Calculated properties

Sc2InN3(010) slab (C2/c, #15), 14.4 Å thick layer; DFT-HSE06; ionization potential (IP) 4.6 eV